Simulation summary

We ran PBEsol ΔSCF on r2SCAN+rVV10 geometries on a surface Ti atom (bonded to 8 Si, and to Al of the adsorbate; level with the adsorbate-free surface's top heavy atom) beside reacted AlHMe2 (split into C2H6Al (on Si and Ti) and H (on Si and Ti)) on bare, unpassivated (001) surface of the C54 polymorph of TiSi2 (0.64 nm⁻² coverage) (remark: its lab check passed, but had no case like this; the thin slab distorts; the surface is metastable, as it has a lower form; its calibration, in a metal, may not carry over; other products may be lower) and found that its E_B(Ti 2p3/2) (E_F = 0, calibrated to one experimental line) is 453.92 eV.
When a surface Ti atom (bonded to 9 Ti, and to O of the adsorbate; level with the adsorbate-free surface's top heavy atom; one of 2 alike) beside the adsorbed product of the step H2O → OH* + H* (H2O dissociates at a bond to H) on clean Ti(0001) surface (0.84 nm⁻² coverage) is calculated with RPBE ΔSCF on r2SCAN+rVV10 geometries (remark: its lab check passed, but had no case like this; the product may have lower forms), the E_B(Ti 2p3/2) (E_F = 0, calibrated to one experimental line) is 453.82 eV and the Ti 2p3/2 BE shift from the substrate signal is 0.08 eV.
We ran RPBE ΔSCF on r2SCAN+rVV10 geometries on a surface Ti atom (bonded to 5 N, and to C of the adsorbate; level with the adsorbate-free surface's top heavy atom) beside intact adsorbed CF3 on pristine TiN (100) facet (0.86 nm⁻² coverage) (remark: its lab check passed, but had no case like this; its calibration, in a metal, may not carry over) and found that its E_B(Ti 2p3/2) (E_F = 0, calibrated to one experimental line) is 454.89 eV.
When a surface Ti atom (bonded to 5 O, and to Cl of the adsorbate; 0.8 Å below the adsorbate-free surface's top heavy atom; one of 2 alike) beside reacted SiCl4 (split into Cl3Si (on O and Ti) and Cl (on Ti)) on bare anatase TiO2(101) (coverage 0.86 per nm²) is calculated with r2SCAN ΔSCF on r2SCAN+rVV10 geometries (remark: its lab check passed, but had no case like this; its calibration, in a metal, may not carry over; other products may be lower; less sure for a transition metal in a compound), the Ti 2p3/2 binding energy (referenced to the vacuum level of the adsorbate-free surface, calibrated to one measured line) is 463.22 eV.
We ran PBEsol ΔSCF on r2SCAN geometries on a Ti atom (bonded to 3 N at 2.07 to 2.13 Å and 2 O at 2.13 to 2.20 Å; 2.1 Å from the defect's centre; in the electrode's outer plane that the polarization points towards) at an O vacancy (1.5 Å outside the electrode's outer plane that the polarization points towards) in a stack of orthorhombic Hf0.5Zr0.5O2 sandwiched between two TiN(111) electrodes with 5.6 extra O/nm² (remark: atoms' shifts narrowly missed their lab check; one small model of the interface; the oxide has a head-to-head domain wall; includes a wider rearrangement of the stack; atoms move off their sites) and found that its Ti 2p3/2 core-electron binding energy (CEBE) from the Fermi level, with one-line calibration to experiment is 455.06 eV, its shift in the titanium 2p binding energy from its average in the interior of the electrode in the structure without the defect is -0.54 eV, its initial-state contribution to the Ti 2p core-level shift relative to the mean line position inside the electrode without the defect is -0.44 eV and its contribution of final-state effects to the titanium 2p XPS shift from the mean peak position inside the electrode of the defect-free system is -0.10 eV.
We ran r2SCAN ΔSCF on r2SCAN+rVV10 geometries on a Ti atom (bonded to 4 I, and to O and 2 Ir of the surface) of intact adsorbed TiI4 on Ir(111), with a quarter layer of O in fcc hollows (2×2) (coverage 0.98 per nm²) (remark: its lab check passed, but had no case like this; its calibration, in a metal, may not carry over; at best metastable, as a reacted form is lower; a bond of the surface opens; less sure for a transition metal in a compound) and found that its E_B(Ti 2p3/2) (E_F = 0, calibrated to one experimental line) is 454.79 eV.
We ran PBEsol ΔSCF on r2SCAN+rVV10 geometries on a Ti atom (in Cl3Ti; bonded to 3 Cl, and to S of the surface) of the adsorbed product of the step S-H* + TiCl4 → S-TiCl3* + HCl on zinc-blende ZnS(110) with a monolayer of H2S (one per top-layer Zn) that is one-third dissociated to SH and H (0.82 nm⁻² coverage) (remark: its lab check passed, but had no case like this; the surface is metastable, as it has a lower form; its calibration, in a metal, may not carry over; the product may have lower forms; less sure, as electrons probably drifted into a level that the hole pulls down; less sure for a transition metal in a compound) and found that its Ti 2p3/2 binding energy (referenced to the vacuum level of the adsorbate-free surface, calibrated to one measured line) is 461.33 eV.